[HSE06] Al2SbAs [#115], lithium in an interstitial position, atomically ordered alloy: distance between Li and its nearest neighbor Al in the +1 charge state = 2.74 angstrom
[r2SCAN on r2SCAN+rVV10 geometries] amorphous Al2O3 with 7.2 F per nm², surface O atom (bonded to 3 Al; 3.7 Å below the adsorbate-free surface's top heavy atom) beside intact adsorbed AlMe2(OiPr), coverage 0.90 per nm² (remark: one small patch, and a learned potential made the glass; the surface is metastable, as it has a lower form; a bond of the surface opens): Bader charge on O in the ground state = -1.66 e, Bader charge of O with the core hole (hole charge included) = -0.95 e
[RPBE//rev-vdW-DF2] the reaction SiI2* → SiI* + I* on Si-terminated hexagonal MoSi2(10-11): E_TS − E(gas-phase reactant) = -1.58 eV
[optB88-vdW//rev-vdW-DF2] NH3 on (211)-oriented iridium with a preadsorbed MeCp density of 1.6 × 10¹⁴ cm⁻², cell cross-section 1.82 nm^2 (remark: the same calculation in rev-vdW-DF2 missed its lab check on clean surfaces): surface binding energy of the adsorbate, E_b (negative if bound) = -1.16 eV
[DD-r2SCAN] monoclinic ZrO2 [#14], scandium–hydrogen complex (Sc_Zr–H_i), lowest-energy configuration for each charge state (remark: not checked against measurements): lowest eigenvalue of the elastic dipole tensor in charge state 0 (positive for lattice expansion) = -3.3 eV, middle principal value of the elastic dipole tensor P_ij at q = 0 (positive = expands the crystal) = -1.3 eV, highest principal component of the elastic dipole tensor, P_max (charge state 0, positive for expansion of the host) = 2.4 eV
[r2SCAN ΔSCF on r2SCAN+rVV10 geometries] pristine Cu(111), surface Cu atom (bonded to H and 9 Cu; level with the adsorbate-free surface's top heavy atom; one of 6 alike) beside reacted SnH4 (split into H2Sn (on Cu) and 2 × H (on Cu)), adsorbate coverage of 1.14 per nm² (remark: its lab check passed, but had no case like this; other products may be lower): Cu 2p3/2 binding energy (referenced to the Fermi level, calibrated to one measured line) = 932.69 eV, ΔE_B(Cu 2p3/2) relative to the substrate line = -0.12 eV, initial-state contribution to the Cu 2p3/2 core-level shift relative to the substrate peak = -0.17 eV, Cu 2p3/2 final-state shift vs. the substrate line = 0.05 eV
[PBEsol] (101)-oriented alpha-cristobalite SiO2 with 4.9 Q3 Si-OH surface sites per nm², band of the bend of OH bonded to Si (mixed with the Si-O stretch of OH bonded to Si; motion of the slab's own bonds; the 2nd highest in wavenumber of 3 such; one mode per cell) at the reacting site after the step Ge-O-H* + HfCl4 → Ge-O-HfCl3* + HCl (earlier: GeCl4 binds at O-H and loses Cl as HCl, then H2O replaces the grafted group's Cl with OH, releasing HCl (three times)), supercell cross-section 1.6 nm² (remark: not checked against measurements; the product may have lower forms; rough, from few k-points): in-plane infrared intensity I_x + I_y per cell = 31 km/mol
[HSE06] an Al vacancy near the interface of SiO2 on the polar faces of Al0.25Ga0.75N, 3.9 Å into the Al0.25Ga0.75N from interface 2, the N face, (000-1), of Al0.25Ga0.75N against SiO2, at a site bonded to 4 N, Fermi level at the VBM of Al0.25Ga0.75N, against fcc Al (remark: one site in one model; a hybrid's energy for a metal is a doubtful reference; not checked against measurements): defect formation energy in charge state 0 = 9.55 eV, defect formation energy in charge state -1 = 11.27 eV
[RPBE at r2SCAN's lattice] rhombohedral LaAlO3 [#167], nitrogen substituting for oxygen, charge +3, C1 symmetry, local vibrational mode: the highest of 3 found about its light atoms (remark: its lab check passed, but had no case like this): vibrational frequency in the harmonic approximation = 893 1/cm
[LAK on r2SCAN geometries] amorphous In-Zn oxide (In:Zn = 5:1), O atom (bonded to 3 In and 1 Zn; 2.65 Å from the defect) at an O vacancy with one H 4.1 Å away (charge +1; as H on metal; the missing O was bonded to 4 In; the metals nearest to the vacant site are In at 2.2 Å, In at 2.3 Å, In at 2.5 Å, In at 2.7 Å and Zn at 2.9 Å) (remark: such values missed their lab check; a learned potential made the glass): nuclear quadrupole coupling constant C_Q of ¹⁷O = -1.75 MHz
[HSE06 on r2SCAN geometries] amorphous In-Ga-Zn oxide (In:Ga:Zn = 10:1:1), O atom (bonded to 3 In; 3.51 Å from the defect) at interstitial H (charge +1; as a hydroxyl; nearest metals Zn at 2.5 Å, In at 2.8 Å, In at 2.9 Å, In at 2.9 Å and In at 3.0 Å) (remark: such values missed their lab check; a learned potential made the glass): nuclear quadrupole coupling constant C_Q of ¹⁷O = 3.68 MHz
[ωB97X-D3(BJ)] the transition state of the gas-phase reaction Ru(cyclo[CHCHCHCHN])(EtCp) + C6H5OH → Ru(OC6H5)(cyclo[CHCHCHCHN]) + EtCpH, singlet path; second reactant: a molecular model of a phenolic hydroxyl; surface modeled: an oxidised carbon mask, or a resist; EtCpH: 1-ethylcyclopentadiene: length of the Ru-C bond being cleaved = 2.17 angstrom, Mayer bond order of the breaking Ru–C bond = 1.34, length of the H-O bond being cleaved = 1.24 angstrom, Mayer bond order of the breaking H–O bond = 0.38, Ru-O distance (forming bond) = 2.10 angstrom, Mayer bond order between the bond-forming Ru and O atoms = 0.38